ZnF₂(110), ligand transfer F* + SnCl4 → Cl* + SnFCl3, which hands Cl to a top Zn atom (originally bonded to 5 F), cell area 1.65 nm²; transition-state theory on r2SCAN+rVV10 (remark: this method missed its lab check on barriers; a higher saddle may lie on the way; the products lie above the transition state); log10(k/s⁻¹) from the adsorbed state at 150 °C: 9.7; log10(k/s⁻¹) from the adsorbed state at 250 °C: 10.1; log10(k/s⁻¹) from the adsorbed state at 350 °C: 10.4
clean GaN(101̄0) slab, C atom (bonded to O and Mo, and to N of the surface) of intact adsorbed Mo(CO)6, at a coverage of 1.01/nm²; r2SCAN+rVV10; d(C–O): 1.27 Å; d(C–Mo): 2.27 Å; C–N(surf) bond length: 1.38 Å; height h above the top non-H atom of the adsorbate-free slab: 1.2 Å
Si₀.₅Ge₀.₅(100) with Si–OH and Ge–H on every dimer, alternating sides along the dimer row, Si atom (in SiH3; bonded to 3 H, and to O of the surface) of the adsorbed product of the step O-H* + SiH3(NiPr2) → O-SiH3* + HNiPr2, at a coverage of 0.82/nm²; PBEsol ΔSCF on r2SCAN+rVV10 geometries (remark: not checked against measurements; one random arrangement of the alloy; the product may have lower forms); ΔEB(Si 2p3/2) relative to gaseous SiH₃(NiPr₂) (reference Si bound to 3 H and N): -0.54 eV
OsAl (Pm3̄m), Ag-for-Os substitution, element-rich limits at μi = μi(pure element) or where a vacancy formation energy reaches zero, other compounds neglected; optB86b-vdW on r2SCAN geometries (remark: not checked against measurements); heat of solution of bulk silver at the Os-rich limit: 0.46 eV; heat of solution of bulk silver at the Al-rich limit: -0.27 eV
non-crystalline Si₂N₂O with functional groups at areal densities of 1.7 nm⁻² (NH₂), 3.4 nm⁻² (OH) and 3.4 nm⁻² (NH), etch step (*N)(*O)2Si(NH2) + HCl(g) → (*N)(*O)2SiCl + NH3(g) (HCl replacing NH2), Si site, starting coordination 2 O (1.63, 1.64 Å) + 2 N (1.71, 1.72 Å), rupture of the 1.71 Å bond, lateral cell area 1.18 nm²; r2SCAN+rVV10 (remark: its edge-sharing tetrahedra may be unusually reactive; one patch of a glass that a learned potential made; one site of one small amorphous model; the surface is metastable, as it has a lower form); highest occupied orbital energy ε_HOMO of the slab relative to E_vac (post-step, any volatile product removed): -6.01 eV; lowest unoccupied energy level of the slab relative to vacuum after the reaction step and removal of any gaseous product: -1.52 eV; outward surface dipole change per cell from before to after the step, with any gas-phase product removed: -0.27 e Å
amorphous Ga-Zn oxide (Ga:Zn = 1:5), O atom (neighbours Ga at 1.83 Å (which has 4 O), Zn at 1.99 Å (4 O), Zn at 2.02 Å (4 O), Zn at 2.27 Å (5 O)), defect-free, quenched sample 6, 1 eV broadening, energy scale calibrated to ZnO's measured peak; r2SCAN with a full core hole (remark: such values missed their lab check; a learned potential made the glass); leading-edge position of the O K-edge XAS at σ_abs = 0.25 Mb: 531.79 eV; centroid energy of the O K-edge absorption spectrum between 528 and 548 eV: 538.56 eV; position of the only O K-edge absorption peak: 537.5 eV
argutite (germanium dioxide), pair made of a Si-for-Ge substitution and a vacancy on the Ge sublattice, charge -2, spin 1, about C1 symmetry, nucleus: O with 1 Si at 1.80 Å and 1 Ge at 1.93 Å, 4.16 Å from the atom with the most spin; HSE06; a_iso(¹⁷O): -29.1 MHz; axial component of the ¹⁷O hyperfine tensor, (A∥ − A_iso)/2: -65.3 MHz; Voronoi spin population of the atom: 0.851 electrons; Ns↑ − Ns↓ in the atom's PAW sphere: 0.014 electrons; p contribution to the site's PAW-sphere spin magnetisation: 0.693 electrons
H-covered Si(001)-2×1, loss peak (mostly the Si-H stretch of SiH bonded to two Si and Sn) in the infrared difference spectrum (after less before, reacting groups only, field normal to the surface, 20 cm-1 line width) of the step H* + H* → H2(g) (at neighbouring atoms of two dimers in one row (Si-H and Sn-H)), 2.4 nm² cell; r2SCAN+rVV10 (remark: not checked against measurements; the product may have lower forms); decrease in IR intensity per cell (single-line equivalent, matched by peak height): 30 km/mol
rhombohedral lanthanum aluminate, pair made of a Hf-for-Al substitution and H at an interstitial site, charge 0, C1 symmetry, local vibrational mode: the 3rd highest of 3 found about its light atoms; r²SCAN; harmonic frequency: 1224 cm-1; ω_harm (defect H → D): 895 cm-1
reaction ZrCpCl3* + SiH3* → ZrCpCl2* + SiH3Cl* on Si-terminated ZrSi2(021) (axes c < a < b); optB88-vdW//rev-vdW-DF2 (remark: this method puts whole depositions too far uphill); reaction energy for separately adsorbed reactants and products: 0.56 eV
wurtzite Al₀.₆₇Sc₀.₃₃N with 8.33% Zn and 8.33% Hf on the cation sublattice, relaxed lattice parameters and positions (zero stress), one Al₂₄Sc₁₆Hf₄Zn₄N₄₈ SQS, no configurational averaging; HSE06 on r2SCAN+rVV10 geometries (remark: this method missed its lab check); calculated energy gap (counting any defect levels): 3.35 eV
conversion of adsorbed HCOOH to adsorbed CHOH plus adsorbed oxygen on Ru(101̄5) covered beforehand by 2.2 TMM per nm², 1.35 nm² cell, tmm: trimethylenemethane; harmonic transition-state theory on rev-vdW-DF2 (remark: this method missed its lab check on clean surfaces' barriers; the layer has a lower arrangement that the search missed; counts from the reactant's rearranged layer; the search may have missed a lower arrangement of the layer; any barrier to entering the layer is left out); log10 of the reactive sticking probability at 300 °C, assuming no blocking by the layer: -0.4
Si on Se's site in free-standing monolayer 1T-HfSe2; HSE06 (remark: a charge is only barely stable); q_max (stable charge states): 2 e; lower end of the range of stable charges: -2 e
clean W(110) surface after addition of 4.7 O/nm², recoil ejection of WO from the surface, WO with its shared ligands kicked outward normal to the surface, its W bonded to 10 surface W and 1 surface O atoms, its O atoms making 2 bonds to surface W, W 1.15 Å under the uppermost atom, 0.85 nm², 0 K; r2SCAN+rVV10 on r2SCAN geometries (remark: the same calculation in r2SCAN missed its lab check on differences between elements' cohesive energies); neutral WO removal energy at frozen geometry: 13.87 eV
hafnon (hafnium silicate), pair made of a F-for-O substitution and a N-for-O substitution, net charge 0 e; r²SCAN; Bader effective charge of an individual O atom at a distance of 5.0 Å from the defect center: -1.48 e; average Bader charge of 2 O atoms 5.4 Å from the defect center: -1.48 e
Mo-site-doped 2H-MoTe₂ (P63/mmc) with an atomic ratio Nb/(Mo + Nb) of 4.17% (5.4×10²⁰ cm⁻³), periodically doped bulk layered solid, neutral dopants, cell held at the pristine r2SCAN+rVV10 size and shape, no spin-orbit interaction; TASK on r2SCAN+rVV10 geometries (remark: the same calculation in HSE06 missed its lab check; the sampled k-points may miss some valleys); upward shift of the absorption onset energy (pristine host, same hole density, uniform neutralising background): 0.103 eV; hole optical effective mass (undoped host, same hole concentration, jellium background): 1.13 m_0; bare plasma frequency ωp of the pristine host at equal hole density in a uniform neutralising background: 0.812 eV
Sc(Me-amd)3 adsorbed on Al/Sc-terminated Al3Sc(111) precovered with 6.9 CH3 per nm², 2.03 nm² cell, Me-amd: N,N'-dimethylacetamidinate; RPBE//rev-vdW-DF2 (remark: a rough estimate, and no saddle; the path's top lies elsewhere); energy barrier for the molecule to penetrate the adlayer, relative to the gas phase: 5.43 eV
clean C54-TiSi₂(001), Mo atom (in Cl2MoO; bonded to O and 2 Cl, and to 2 Si and 2 Ti of the surface) of reacted MoOCl4 (split into Cl2Mo (on Si and Ti), O (on Si and Ti) and 2 × Cl (on Ti)), at a coverage of 0.64/nm²; r2SCAN on r2SCAN+rVV10 geometries (remark: the thin slab distorts; the surface is metastable, as it has a lower form; other products may be lower); Q_Bader of Mo (ground state): 0.60 e; atoms-in-molecules (AIM) charge on Mo with the core vacancy present and its charge counted: 0.23 e; Bader electron gain ΔN of the adsorbate in response to core ionization (overestimates the transferred charge): 1.27
intermediate of the gas-phase ligand exchange Rh(acac)(cod) + BCl3 → Rh(cod)Cl + BCl2OC(CH3)(CHC(CH3)(O)), singlet, with both the old and the new bonds; acac: acetylacetonate, cod: 1,5-cyclooctadiene; ωB97X-D3(BJ); entropy difference ΔS vs. free reactants (298 K, 1 bar): -175.4 J/(mol K); overall charge on the first reactant's atoms by Hirshfeld (stockholder) partitioning: 0.34 e
copper (Fm3̄m), interstitial H paired with Co substituting for Cu, supercell of 108 sites, pair distance 1.82 Å, 4 shared host neighbours, H with 5 neighbouring Cu; r²SCAN; nearest H–Cu separation: 1.83 Å
indium phosphide, pair made of a vacancy on the P sublattice and H at an interstitial site, charge +1, spin 1/2, about Cs symmetry, nucleus: P with 4 In at 2.54 to 2.56 Å, 2.56 Å from the atom with the most spin, mean of 2 alike; HSE06 (remark: this charge is never the stable one); Voronoi spin population of the atom: 0.075 electrons; Ns↑ − Ns↓ in the atom's PAW sphere: 0.006 electrons; p contribution to the site's PAW-sphere spin magnetisation: 0.034 electrons; d-orbital spin population in the atom's PAW sphere: 0.002 electrons
rutile titanium dioxide, Ni-for-Ti substitution, charge +1, spin 1/2, about C1 symmetry, nucleus: O with 1 Ni at 1.88 Å and 2 Ti at 1.90 to 2.10 Å, 2.6 Å from the atom with the most spin; HSE06 (remark: this charge is never the stable one; the ground state is unsure); a_iso(¹⁷O): -6.00 MHz; axial component of the ¹⁷O hyperfine tensor, (A∥ − A_iso)/2: -5.78 MHz; ¹⁷O nuclear quadrupole coupling e²Qq/h: -7.51 MHz; quadrupole asymmetry parameter: 0.35; Voronoi spin population of the atom: 0.029 electrons; Ns↑ − Ns↓ in the atom's PAW sphere: 0.001 electrons
the aqueous oxidation of the Si-H bond of Si(OSiH3)2(SiH3)-H (a cluster model of silicon's native oxide) by H2O2 with HCl, 3 further explicit waters, etchant at 1 mol/L, its parts already together, one-step oxidation; PBE0-D3(BJ)/SMD//B3LYP-D4 (remark: this method missed its lab check); relative Gibbs energy of the pre-reactive complex (25 °C, separated reactants as zero): 31.4 kJ/mol; ΔG‡ vs separated reactants (Si–O and H–O formation, Si–H and O–O cleavage, transfer of 2 H, 25 °C): 116.0 kJ/mol; product-complex free energy at 25 °C, referenced to the free reactants: -440.1 kJ/mol
bilayer of a-Al₂O₃ on top of a-InGaZn₄O₇, Zn atom (bonded to 1 N at 1.90 Å and 3 O at 1.96 to 2.18 Å; bonded to the added N; 0.1 Å into the amorphous Al2O3 from the interface) at an O vacancy with 2 N in place of 2 O beside it (charge 0; 0.7 Å into the amorphous Al2O3 from the interface) in a stack; PBEsol ΔSCF on HSE06 geometries (remark: atoms' shifts narrowly missed their lab check; one small model of the interface; includes a wider rearrangement of the stack; atoms move off their sites); Zn 2p chemical shift relative to the same atom in the absence of the defect: 0.21 eV; Zn 2p initial-state shift referenced to the same atom without the defect: 0.59 eV; core-hole screening contribution to the Zn 2p shift with respect to the same atom in the absence of the defect: -0.38 eV
non-crystalline WO₃, reaction W-O + NH3 → W-NH2 + H-O of one molecule with one W-O bond, at a typical 1.7 Å W–O bond, attacked W bonded to 5 O, leaving O bonded to 1 W; rev-vdW-DF2 on r2SCAN+rVV10 geometries (remark: barely checked against measurements; a learned potential made the glass; its cells are open ones, with large voids; probably about 0.2 eV too low, to judge by coupled cluster on molecules; the search is unsure in glasses with a metal; the attacked bond doesn't fully break); ETS (vs. free gas + empty glass): 0.66 eV; E_act with respect to the molecule's most favorable state next to the bond: 1.82 eV
Ba/Mo co-doped tetragonal ZrO₂ (P42/nmc) with 6.25% Ba and 6.25% Mo on the cation sites, relaxed lattice parameters and positions (zero stress), one Zr₂₈Ba₂Mo₂O₆₄ SQS, no configurational averaging; r2SCAN+rVV10 (remark: this method missed its lab check; the monoclinic phase is strongly distorted); energy relative to the m-phase: -25.3 meV per formula unit
O vacancy near the o-Hf₀.₅Zr₀.₅O₂(100)/a-SiO₂ interface, 1.8 Å into the amorphous SiO2 from interface 1, total charge 0, reaction: Si-Si + HF → Si-F + H-Si; r2SCAN + transition-state theory with a kT/h prefactor (remark: one path at one site in one model; an end point may not be fully relaxed; may include a change elsewhere in the stack; the path dips below its end; the products have a lower arrangement; not checked against measurements); log10 of the ZPE-corrected reverse rate constant in s⁻¹ at 125 °C: -7.6; log10 of the ZPE-corrected reverse rate constant in s⁻¹ at 400 °C: 1.0
amorphous indium-zinc oxide (2:1 In:Zn), In atom (bonded to 6 O; 3.70 Å from the defect) at interstitial H (charge -1; as H on metal; nearest metals In at 1.8 Å, In at 1.8 Å, In at 3.2 Å, In at 3.5 Å and In at 3.6 Å); LAK on r2SCAN geometries (remark: such values missed their lab check, which had only other elements; a learned potential made the glass; usually not the lowest form at this charge; includes a lasting rearrangement of the glass); quadrupole coupling constant C_Q of ¹¹⁵In: -101 MHz
beta-silicon nitride (P6₃/m), pair made of a Ge-for-Si substitution and Si on the N site, charge +2, spin 1/2, on the N site with 3 Si at a mean 1.74 Å, about Cs symmetry, nucleus: N with 3 Si at 1.74 to 1.75 Å, 2.74 Å from the atom with the most spin, mean of 2 alike; HSE06; ¹⁴N isotropic hyperfine coupling constant: 13.8 MHz; ¹⁴N dipolar HFCC A_dip (A∥ = A_iso + 2A_dip): 3.90 MHz; ¹⁴N nuclear quadrupole coupling constant: -2.11 MHz; quadrupole asymmetry parameter: 0.10; Voronoi spin population of the atom: 0.070 electrons; Ns↑ − Ns↓ in the atom's PAW sphere: 0.005 electrons
hydroxylated (0001) surface of hexagonal La₂O₃ with 10.0 OH groups per square nanometer, band of the O-H stretch of weakly hydrogen-bonded OH bonded to three La (the higher in wavenumber of 2 such; one mode per cell) at the reacting site before the step O-H* + O-HfCl3* → (O)2HfCl2* + HCl (earlier: HfCl4 binds at O-H and loses Cl as HCl), simulation cell of 1.2 nm²; PBEsol (remark: not checked against measurements; one of several forms of this termination); absolute IR intensity A per cell (E-field perpendicular to the surface): 33 km/mol
diamond-cubic Ge (Fd-3m), Te on Ge's site, charge +1, 1 unpaired electron, no free-carrier scattering, 1e20 defects/cm³; PBEsol (partly with r2SCAN force constants) + T-matrix and Boltzmann transport (remark: the same calculation in r2SCAN missed its lab check on dopants that give free carriers; leaves out scattering by the defect's spin or reorientation; from a small supercell, whose images affect the defect strongly; the host's gap nearly or wholly closes in this functional); κ_lat(200 K): 50.1 W/m·K; κ_lat(400 K): 26.8 W/m·K; κ_lat(600 K): 17.9 W/m·K
Sc/V co-doped tetragonal Hf₀.₅Zr₀.₅O₂ (P42/nmc) with 9.38% Sc and 9.38% V on the cation sites, relaxed lattice parameters and positions (zero stress), one Hf₁₃Zr₁₃Sc₃V₃O₆₄ SQS, no configurational averaging; HSE06 (remark: not checked against measurements; the tetragonal cell is distorted, and is tetragonal only on average); shortest pseudocubic lattice parameter: 5.032 Å; intermediate pseudocubic lattice constant: 5.089 Å; pseudocubic long-axis length: 5.210 Å